Crystal, Case, Functional, Remark, Mean length of the bonds involved in the stretch [Å]
α-cristobalite SiO2(101) with 4.9 single silanols per nm², "band of the O-H stretch of weakly hydrogen-bonded OH bonded to Ga and Si (one mode per cell) at the reacting site before the step Ga-O-H* + HfCl4 → Ga-O-HfCl3* + HCl (earlier: GaMe3 binds at O-H and loses Me as CH4, then H2O replaces the grafted group's Me with OH, releasing CH4 (twice)), 1.6 nm² cell", GGA-PBEsol, another conformer than in r2SCAN+rVV10, 1.004